Computed values

With MACE-MPA-0+D3(BJ) (machine-learned potential), we obtain for ZnAl2HfN4 [Pm, No. 6] a GH of 79.62 GPa, a polycrystalline Young's modulus (Hill) of 207.1 GPa, a νH of 0.300, a longitudinal wave velocity of the polycrystalline aggregate of 6.722 km/s, a speed of sound (shear waves, polycrystal) of 3.590 km/s and a ΘD (elastic) of 523.1 K.